Computed values

| crystal | symmetry | system | method | remark | electron effective mass [electron masses] |
|---|---|---|---|---|---|
| GaO | P4_12_12 | - | DFT (PBEsol) | - | 0.76 |
| SrSnTi2O6 | R3 | at the lattice parameters of SrSnHf2O6 | v2-sregTM | doubtful | 3.84 |